At the RPA@r2SCAN level, Pt3SeS3Te2 (No. 156) (P3m1-ordered, unlike-pair fraction 67%) shows an energy relative to the P3m1 order with 33% unlike pairs of -10.98 meV/atom.